Computed values

With DFT-PBEsol, we obtain for a (111) superlattice of perovskite SrTiO3 and CaHfO3 (3 and 1 cation planes in turn, stress-free, space group R3) (remark: not checked against measurements) a computed band gap of 2.6 eV.

With DFT (r2SCAN), we obtain for tetragonal Hf0.5Zr0.5O2:Ga,V (P42/nmc, 9.38% Ga and 9.38% V relative to all cations) (stress-free, one quasi-random Hf13Zr13Ga3V3O64 cell) (remark: not checked against measurements; the tetragonal cell is distorted, and is tetragonal only on average) a computed band gap (counting any defect levels) of 2.5 eV.

With HSE06 on r²SCAN+rVV10 geometries, we obtain for layered hexagonal (held flat) AlN with O on 12.5% of the anion sites and compensating vacancies on 4.17% of the cation sites (stress-free, Al46N42O6 cell) (remark: this method missed its lab check) a computed band gap (counting any defect levels) of 4.8 eV.

Calculations on wurtzite GaN with Zr on 6.25% of the cation sites and compensating vacancies on 2.08% of the cation sites (stress-free, one quasi-random Ga44Zr3N48 cell) with DFT (LDA) (remark: the same calculation in HSE06 missed its lab check) yield a computed band gap (counting any defect levels) of 1.1 eV.

With HSE06 on r²SCAN+rVV10 geometries, we obtain for m-phase Hf0.5Zr0.5O2 (P21/c), Si dopant at 3.12% of cation sites, non-charge-compensated O vacancies at 1.56% of O sites (stress-free, one quasi-random Zr16Hf15SiO63 cell) (remark: not checked against measurements) a computed band gap (counting any defect levels) of 1.7 eV.

With hybrid DFT (HSE06), we obtain for the P21/c polymorph of ZrO2 with an overall cation-site La occupancy of 12.5%, a compensating O-site vacancy fraction of 3.12% and the dopants ordered to fill contiguous cation planes one at a time, perpendicular to the polar polymorph's c axis (stress-free, Zr28La4O62 cell) (remark: not checked against measurements) a computed band gap (counting any defect levels) of 5.3 eV.

Calculations on the 8-formula-unit anatase TiO2 cell containing 2 substitutional Y_Ti and 2 interstitial Li_i (lowest arrangement found, stress-free, space group P-1) with DD-PBE0 on r²SCAN+rVV10 geometries (remark: not checked against measurements; the anatase cell is partly reconstructed) yield a computed band gap of 3.8 eV.

Calculations on zinc blende AlN co-doped with 12.5% Ca and 12.5% Ge on the cation sites (stress-free, one quasi-random Al36Ca6Ge6N48 cell) with DFT-PBEsol (remark: the same calculation in HSE06 missed its lab check) yield a computed band gap (counting any defect levels) of 2.0 eV.